| crystal | space group | theory | E(lowest collinear) − E(noncollinear) [meV per magnetic atom] | noncollinear stabilization energy with the crystal structure held fixed [meV per magnetic atom] | energy gain of noncoplanar order over the lowest coplanar or collinear state [meV per magnetic atom] | energy gain of the lowest magnetic state found (collinear or noncollinear) over the trial's own order [meV per magnetic atom] | relative spin angle θ for the closest neighbors that are not collinear [°] | net magnetisation per magnetic atom with non-collinear spins allowed [Bohr magnetons] |
|---|---|---|---|---|---|---|---|---|
| Gd3Cu3Sb4 | I-43d | r²SCAN | 0.7 | 0.6 | 0.0 | 1.0 | 120 | 0.00 |